Simulation summary

crystal	case	method	remark	log₁₀ reaction probability per collision (100 °C, high-pressure limit)	log₁₀ reaction probability per collision (200 °C, high-pressure limit)	log₁₀ reaction probability per collision (300 °C, high-pressure limit)	log₁₀ reaction probability per collision (400 °C, high-pressure limit)
gas-phase reaction MoO2Br2 + SiH3OSiOSiH3 → MoO2(SiBr(OSiH3)2)Br	second reactant: a molecular model of a twofold Si, which is a silylene; surface modeled: silica	transition-state theory with Eckart tunneling on ωB97M-V//ωB97X-D3(BJ)	not checked against measurements; in ωB97M-V at 300 °C it's limited by collisions, so only an upper bound; overstated, as the saddle lies below the reactants	0.0	0.0	0.0	0.0
gas-phase oxidative addition of SiH4 to Co(CH2CHCH2)(CO)2 to form CoH(CH2CHCH2)(SiH3)(CO)2	-	transition-state theory with Eckart tunneling on ωB97M-V//ωB97X-D3(BJ)	this method missed its lab check on rates; part of the path wasn't followed, so the barrier may be higher; overstated, as the saddle lies below the reactants; may be far slower at low pressure	-3.7	-3.9	-4.0	-4.0